First-principles data

When FC6H4NH2 adsorbed on bare Mo(110) (1.12 nm² cell) is calculated with r²SCAN+rVV10, the shortest C–Mo distance between the molecule and the surface (C in the molecule, Mo in the surface) is 2.16 Å, the shortest N–Mo distance between the molecule and the surface (N in the molecule, Mo in the surface) is 2.30 Å, the maximum C–C bond extension Δr/r_0 in the molecule on adsorption is 6 % and the Bader charge of the adsorbate is -1.14 e.